Computed values

Task: estimate the HISS result for an O vacancy near the interface of monoclinic HfO2(001) on amorphous SiO2 (0.2 Å into the monoclinic HfO2 from interface 1, at a site bonded to 2 Hf + 1 Si) (remark: one site in one model; shallow levels aren't counted; the defect moves or rebonds away from this site).
Answer: stable charge with the Fermi level at the VBM of monoclinic HfO2 2 e and stable charge with the Fermi level at the CBM of monoclinic HfO2 -2 e